First-principles data

Q: What does HSE06 on r2SCAN geometries give for an O atom (neighbours In at 2.11 Å (which has 5 O), In at 2.19 Å (6 O), In at 2.31 Å (6 O), In at 2.37 Å (4 O); 3.1 Å from the defect) at an O vacancy (charge +1; the missing O was bonded to 4 In; nearest metals In at 2.0 Å, In at 2.3 Å, In at 2.4 Å, In at 2.8 Å and In at 4.0 Å) in amorphous In2O3 (remark: not checked against measurements; a learned potential made the glass; it may ionize in a larger cell; this form is never the stable one in HSE06)?
A: The ¹⁷O Fermi contact term is -74.0 MHz, the ¹⁷O HFC tensor principal value of least magnitude is -57.0 MHz, the ¹⁷O hyperfine coupling Ayy (intermediate-magnitude principal value) is -58.0 MHz and the ¹⁷O HFC tensor principal value of greatest magnitude is -107 MHz.

Q: What does HSE06 on r2SCAN geometries give for an O atom (neighbours Ga at 1.90 Å (which has 3 O), Zn at 2.00 Å (4 O), Zn at 2.04 Å (5 O), Zn at 2.04 Å (4 O); 2.76 Å from the defect) at an O vacancy (charge +1; the missing O was bonded to 1 Ga and 3 Zn; nearest metals Ga at 1.6 Å, Zn at 2.0 Å, Zn at 2.0 Å, Zn at 2.6 Å and Zn at 3.5 Å) in amorphous In-Ga-Zn oxide (In:Ga:Zn = 1:3:6) (remark: not checked against measurements; a learned potential made the glass; this form is never the stable one in HSE06)?
A: The ¹⁷O Fermi contact term is -44.5 MHz, the ¹⁷O HFC tensor principal value of least magnitude is -34.9 MHz, the ¹⁷O hyperfine coupling Ayy (intermediate-magnitude principal value) is -35.2 MHz and the ¹⁷O HFC tensor principal value of greatest magnitude is -63.5 MHz.

Task: estimate the LAK on r2SCAN geometries result for an O atom (neighbours Ga at 1.83 Å (which has 4 O), Ga at 1.86 Å (3 O), In at 2.22 Å (6 O); 3.11 Å from the defect) at an O vacancy (charge +1; the missing O was bonded to 2 In and 1 Ga; nearest metals In at 2.4 Å, In at 2.5 Å, Ga at 3.1 Å, Ga at 3.1 Å and In at 3.5 Å) in low-density amorphous structure of InGaZnO4 at 5.24 grams per cubic centimetre (remark: not checked against measurements; a learned potential made the glass; this form is never the stable one in HSE06).
Answer: ¹⁷O Fermi contact term -56.4 MHz, ¹⁷O HFC tensor principal value of least magnitude -45.6 MHz, ¹⁷O hyperfine coupling Ayy (intermediate-magnitude principal value) -45.8 MHz and ¹⁷O HFC tensor principal value of greatest magnitude -77.7 MHz

Q: What does r2SCAN meta-GGA give for an O atom (neighbours Ga at 1.80 Å (which has 3 O), Zn at 1.87 Å (4 O), Zn at 1.94 Å (4 O); 1.63 Å from the defect) at an O vacancy (charge +1; the missing O was bonded to 1 Ga and 2 Zn; nearest metals Ga at 1.5 Å, Zn at 2.1 Å, Zn at 2.2 Å, Ga at 2.9 Å and Ga at 3.2 Å) in Ga-Zn-O in the amorphous phase (Ga:Zn at. ratio 1:1) (remark: not checked against measurements; a learned potential made the glass; this form is never the stable one in HSE06)?
A: The ¹⁷O Fermi contact term is -59.5 MHz, the ¹⁷O HFC tensor principal value of least magnitude is -46.6 MHz, the ¹⁷O hyperfine coupling Ayy (intermediate-magnitude principal value) is -46.9 MHz and the ¹⁷O HFC tensor principal value of greatest magnitude is -85.1 MHz.

Task: estimate the r2SCAN meta-GGA result for an O atom (neighbours Ga at 1.89 Å (which has 3 O), Ga at 1.89 Å (4 O), Ga at 1.89 Å (3 O); 2.65 Å from the defect) at an O vacancy holding one H (charge 0; as H on metal; the missing O was bonded to 2 Ga and 1 Zn; nearest metals Zn at 1.9 Å, Ga at 2.0 Å, Ga at 2.5 Å, Ga at 2.7 Å and Ga at 3.2 Å) in amorphous Ga-Zn oxide (Ga:Zn = 2:1) (remark: not checked against measurements; a learned potential made the glass; this form is never the stable one in HSE06).
Answer: ¹⁷O Fermi contact term -74.0 MHz, ¹⁷O HFC tensor principal value of least magnitude -56.0 MHz, ¹⁷O hyperfine coupling Ayy (intermediate-magnitude principal value) -57.0 MHz and ¹⁷O HFC tensor principal value of greatest magnitude -108 MHz

Q: What does LAK on r2SCAN geometries give for an O atom (neighbours Ga at 1.92 Å (which has 5 O), In at 2.15 Å (4 O), In at 2.21 Å (5 O), In at 2.38 Å (6 O); 3.55 Å from the defect) at an O vacancy holding one H (charge 0; as H on metal; the missing O was bonded to 1 In and 2 Zn; nearest metals Zn at 1.8 Å, Zn at 1.8 Å, In at 2.6 Å, Ga at 3.3 Å and Ga at 3.7 Å) in amorphous 1:2:1 indium-gallium-zinc oxide (remark: not checked against measurements; a learned potential made the glass; this form is never the stable one in HSE06)?
A: The ¹⁷O Fermi contact term is -66.0 MHz, the ¹⁷O HFC tensor principal value of least magnitude is -50.0 MHz, the ¹⁷O hyperfine coupling Ayy (intermediate-magnitude principal value) is -51.0 MHz and the ¹⁷O HFC tensor principal value of greatest magnitude is -97.0 MHz.

Task: estimate the HSE06 on r2SCAN geometries result for an O atom (neighbours Ga at 1.94 Å (which has 4 O), Zn at 1.94 Å (4 O), Zn at 2.03 Å (4 O); 2.32 Å from the defect) at interstitial H (charge 0; as H on metal; nearest metals Zn at 1.8 Å, Zn at 1.8 Å, Ga at 2.5 Å, Zn at 2.9 Å and Zn at 3.0 Å) in amorphous 1:1:2 indium-gallium-zinc oxide (remark: a learned potential made the glass; the structure isn't a minimum in HSE06; this form is never the stable one in HSE06).
Answer: ¹⁷O Fermi contact term -31.1 MHz, ¹⁷O HFC tensor principal value of least magnitude -1.9 MHz, ¹⁷O hyperfine coupling Ayy (intermediate-magnitude principal value) -2.3 MHz and ¹⁷O HFC tensor principal value of greatest magnitude -89.1 MHz

Task: estimate the HSE06 on r2SCAN geometries result for an O atom (neighbours Ga at 1.88 Å (which has 4 O), Ga at 1.89 Å (3 O), Ga at 1.92 Å (4 O); 2.89 Å from the defect) at an O vacancy (charge +1; the missing O was bonded to 3 Ga; nearest metals Ga at 1.8 Å, Ga at 1.8 Å, Ga at 1.9 Å, Ga at 3.4 Å and Ga at 3.5 Å) in Ga2O3 in the amorphous state (remark: not checked against measurements; a learned potential made the glass; this form is never the stable one in HSE06).
Answer: ¹⁷O Fermi contact term -59.7 MHz, ¹⁷O HFC tensor principal value of least magnitude -47.5 MHz, ¹⁷O hyperfine coupling Ayy (intermediate-magnitude principal value) -47.6 MHz and ¹⁷O HFC tensor principal value of greatest magnitude -84.1 MHz

Q: What does HSE06 on r2SCAN geometries give for an O atom (neighbours Ga at 1.98 Å (which has 5 O), In at 2.10 Å (5 O), Ga at 2.13 Å (4 O), In at 2.15 Å (6 O); 2.5 Å from the defect) at an O vacancy holding two H (charge +1; as H2; the missing O was bonded to 1 In and 2 Ga; nearest metals Ga at 2.1 Å, In at 2.5 Å, Ga at 2.6 Å, Ga at 2.9 Å and Ga at 3.4 Å) in amorphous 1:4:1 indium-gallium-zinc oxide (remark: not checked against measurements; a learned potential made the glass; this form is never the stable one in HSE06)?
A: The ¹⁷O Fermi contact term is -29.1 MHz, the ¹⁷O HFC tensor principal value of least magnitude is -23.0 MHz, the ¹⁷O hyperfine coupling Ayy (intermediate-magnitude principal value) is -23.1 MHz and the ¹⁷O HFC tensor principal value of greatest magnitude is -41.3 MHz.

Q: What does HSE06 on r2SCAN geometries give for an O atom (neighbours Ga at 1.89 Å (which has 4 O), Ga at 1.90 Å (4 O), Zn at 2.26 Å (5 O), In at 2.37 Å (4 O); 2.73 Å from the defect) at an O vacancy (charge +1; the missing O was bonded to 1 In and 2 Ga; nearest metals In at 2.1 Å, Ga at 2.1 Å, Ga at 2.8 Å, Ga at 3.2 Å and Ga at 3.3 Å) in amorphous In-Ga-Zn oxide (In:Ga:Zn = 1:3:2) (remark: not checked against measurements; a learned potential made the glass; it may ionize in a larger cell; this form is never the stable one in HSE06)?
A: The ¹⁷O Fermi contact term is -161 MHz, the ¹⁷O HFC tensor principal value of least magnitude is -149 MHz, the ¹⁷O hyperfine coupling Ayy (intermediate-magnitude principal value) is -149 MHz and the ¹⁷O HFC tensor principal value of greatest magnitude is -185 MHz.

Q: What does HSE06 on r2SCAN geometries give for an O atom (neighbours Ga at 1.88 Å (which has 4 O), In at 2.05 Å (5 O), In at 2.23 Å (6 O); 2.46 Å from the defect) at an O vacancy (charge +1; the missing O was bonded to 1 In and 2 Ga; nearest metals Ga at 1.7 Å, Ga at 2.0 Å, In at 2.3 Å, In at 3.5 Å and In at 3.5 Å) in In-Ga-O in the amorphous phase (In:Ga at. ratio 1:1) (remark: not checked against measurements; a learned potential made the glass; this form is never the stable one in HSE06)?
A: The ¹⁷O Fermi contact term is -62.7 MHz, the ¹⁷O HFC tensor principal value of least magnitude is -52.1 MHz, the ¹⁷O hyperfine coupling Ayy (intermediate-magnitude principal value) is -52.8 MHz and the ¹⁷O HFC tensor principal value of greatest magnitude is -83.3 MHz.

Task: estimate the LAK on r2SCAN geometries result for an O atom (neighbours Ga at 1.85 Å (which has 4 O), Zn at 1.98 Å (4 O), Zn at 2.05 Å (3 O), Zn at 2.13 Å (3 O); 3.21 Å from the defect) at an O vacancy (charge +1; the missing O was bonded to 1 Ga and 3 Zn; nearest metals Zn at 2.0 Å, Zn at 2.1 Å, Zn at 2.3 Å, Zn at 3.0 Å and Ga at 3.0 Å) in amorphous Ga-Zn oxide (Ga:Zn = 1:2) (remark: not checked against measurements; a learned potential made the glass; this form is never the stable one in HSE06).
Answer: ¹⁷O Fermi contact term -44.8 MHz, ¹⁷O HFC tensor principal value of least magnitude -33.9 MHz, ¹⁷O hyperfine coupling Ayy (intermediate-magnitude principal value) -34.3 MHz and ¹⁷O HFC tensor principal value of greatest magnitude -66.3 MHz

Q: What does r2SCAN meta-GGA give for an O atom (neighbours Zn at 2.00 Å (which has 4 O), In at 2.11 Å (5 O), In at 2.17 Å (5 O), In at 2.26 Å (4 O); 2.55 Å from the defect) at an O vacancy holding one H (charge 0; as H on metal; the missing O was bonded to 2 In and 2 Zn; nearest metals In at 1.8 Å, In at 2.0 Å, In at 2.5 Å, Zn at 2.5 Å and Zn at 2.8 Å) in amorphous 5:1:6 indium-gallium-zinc oxide (remark: not checked against measurements; a learned potential made the glass; it may ionize in a larger cell; this form is never the stable one in HSE06)?
A: The ¹⁷O Fermi contact term is -39.1 MHz, the ¹⁷O HFC tensor principal value of least magnitude is -30.4 MHz, the ¹⁷O hyperfine coupling Ayy (intermediate-magnitude principal value) is -30.8 MHz and the ¹⁷O HFC tensor principal value of greatest magnitude is -56.1 MHz.

Task: estimate the HSE06 on r2SCAN geometries result for an O atom (neighbours Ga at 1.87 Å (which has 4 O), Ga at 1.91 Å (4 O), Ga at 1.98 Å (4 O); H at 2.28 Å; 2.28 Å from the defect) at interstitial H (charge 0; as H on metal; nearest metals Ga at 2.1 Å, Ga at 2.5 Å, In at 2.5 Å, Ga at 2.6 Å and Ga at 3.1 Å) in In-Ga-O in the amorphous phase (In:Ga at. ratio 1:2) (remark: a learned potential made the glass; this form is never the stable one in HSE06).
Answer: ¹⁷O Fermi contact term -33.5 MHz, ¹⁷O HFC tensor principal value of least magnitude -21.3 MHz, ¹⁷O hyperfine coupling Ayy (intermediate-magnitude principal value) -21.6 MHz and ¹⁷O HFC tensor principal value of greatest magnitude -57.5 MHz

Q: What does HSE06 on r2SCAN geometries give for an O atom (neighbours Zn at 1.93 Å (which has 3 O), Zn at 1.96 Å (4 O), In at 2.08 Å (6 O), Zn at 2.25 Å (5 O); 3.24 Å from the defect) at an O vacancy (charge +1; the missing O was bonded to 4 Zn; nearest metals Zn at 1.9 Å, Zn at 1.9 Å, Zn at 2.7 Å, Zn at 2.7 Å and Zn at 3.4 Å) in amorphous 1:1:4 indium-gallium-zinc oxide (remark: not checked against measurements; a learned potential made the glass; it may ionize in a larger cell; this form is never the stable one in HSE06)?
A: The ¹⁷O Fermi contact term is -29.6 MHz, the ¹⁷O HFC tensor principal value of least magnitude is -23.4 MHz, the ¹⁷O hyperfine coupling Ayy (intermediate-magnitude principal value) is -23.7 MHz and the ¹⁷O HFC tensor principal value of greatest magnitude is -41.8 MHz.

Q: What does HSE06 on r2SCAN geometries give for an O atom (neighbours Zn at 1.94 Å (which has 4 O), Zn at 1.96 Å (3 O), In at 2.20 Å (5 O), Zn at 2.21 Å (5 O); 2.81 Å from the defect) at an O vacancy (charge +1; the missing O was bonded to 1 In and 3 Zn; nearest metals Zn at 1.9 Å, Zn at 2.0 Å, Zn at 2.1 Å, In at 2.2 Å and Zn at 3.1 Å) in In-Zn-O in the amorphous phase (In:Zn at. ratio 1:3) (remark: not checked against measurements; a learned potential made the glass; it may ionize in a larger cell; this form is never the stable one in HSE06)?
A: The ¹⁷O Fermi contact term is -48.3 MHz, the ¹⁷O HFC tensor principal value of least magnitude is -38.1 MHz, the ¹⁷O hyperfine coupling Ayy (intermediate-magnitude principal value) is -38.4 MHz and the ¹⁷O HFC tensor principal value of greatest magnitude is -68.2 MHz.

Task: estimate the LAK on r2SCAN geometries result for an O atom (neighbours In at 2.08 Å (which has 5 O), In at 2.08 Å (4 O), In at 2.18 Å (5 O); 3.31 Å from the defect) at an O vacancy (charge +1; the missing O was bonded to 2 In and 1 Ga; nearest metals In at 1.9 Å, In at 2.1 Å, Ga at 2.3 Å, In at 3.3 Å and In at 3.7 Å) in amorphous 3:1:2 indium-gallium-zinc oxide (remark: not checked against measurements; a learned potential made the glass; it may ionize in a larger cell; this form is never the stable one in HSE06).
Answer: ¹⁷O Fermi contact term -38.3 MHz, ¹⁷O HFC tensor principal value of least magnitude -27.5 MHz, ¹⁷O hyperfine coupling Ayy (intermediate-magnitude principal value) -27.9 MHz and ¹⁷O HFC tensor principal value of greatest magnitude -59.5 MHz

Task: estimate the LAK on r2SCAN geometries result for an O atom (neighbours Ga at 1.85 Å (which has 3 O), Zn at 2.01 Å (4 O), Zn at 2.06 Å (4 O), Zn at 2.08 Å (4 O); 2.84 Å from the defect) at an O vacancy (charge +1; the missing O was bonded to 2 Ga and 1 Zn; nearest metals Ga at 1.6 Å, Ga at 1.9 Å, Zn at 2.2 Å, Zn at 3.0 Å and Zn at 3.4 Å) in Ga-Zn-O in the amorphous phase (Ga:Zn at. ratio 1:5) (remark: not checked against measurements; a learned potential made the glass; the structure isn't a minimum in HSE06; this form is never the stable one in HSE06).
Answer: ¹⁷O Fermi contact term -30.2 MHz, ¹⁷O HFC tensor principal value of least magnitude -20.5 MHz, ¹⁷O hyperfine coupling Ayy (intermediate-magnitude principal value) -20.6 MHz and ¹⁷O HFC tensor principal value of greatest magnitude -49.5 MHz

Task: estimate the LAK on r2SCAN geometries result for an O atom (neighbours Ga at 1.82 Å (which has 3 O), Ga at 2.04 Å (5 O), In at 2.14 Å (5 O); 3.03 Å from the defect) at an O vacancy (charge +1; the missing O was bonded to 3 Ga; nearest metals Ga at 1.8 Å, Ga at 2.2 Å, Ga at 2.4 Å, Ga at 3.4 Å and Ga at 3.5 Å) in In-Ga-O in the amorphous phase (In:Ga at. ratio 1:5) (remark: not checked against measurements; a learned potential made the glass; this form is never the stable one in HSE06).
Answer: ¹⁷O Fermi contact term -36.5 MHz, ¹⁷O HFC tensor principal value of least magnitude -24.6 MHz, ¹⁷O hyperfine coupling Ayy (intermediate-magnitude principal value) -25.2 MHz and ¹⁷O HFC tensor principal value of greatest magnitude -59.9 MHz

Q: What does LAK on r2SCAN geometries give for an O atom (neighbours Ga at 1.80 Å (which has 3 O), Ga at 2.01 Å (5 O), In at 2.11 Å (6 O); 2.75 Å from the defect) at an O vacancy (charge +1; the missing O was bonded to 2 In and 1 Ga; nearest metals Ga at 1.8 Å, In at 2.1 Å, In at 2.4 Å, In at 2.8 Å and Ga at 3.4 Å) in amorphous 2:1:1 indium-gallium-zinc oxide (remark: not checked against measurements; a learned potential made the glass; this form is never the stable one in HSE06)?
A: The ¹⁷O Fermi contact term is -31.8 MHz, the ¹⁷O HFC tensor principal value of least magnitude is -18.7 MHz, the ¹⁷O hyperfine coupling Ayy (intermediate-magnitude principal value) is -19.0 MHz and the ¹⁷O HFC tensor principal value of greatest magnitude is -57.7 MHz.